DFT results

[r2SCAN meta-GGA] orthorhombic Mo2TaTi (Pmmm, orthorhombic): enthalpy of formation = -0.06 eV/atom